ordered Ga0.5Al1.5O3 [R3] / MPB, on r2SCAN with the gap of HSE06 / shortest wavelength at which a waveguide's dispersion is anomalous: 505 nm
LaB3O6 (lanthanum metaborate) [Pca21] / MPB, on r2SCAN with the gap of HSE06 / shortest wavelength at which a waveguide's dispersion is anomalous: 485 nm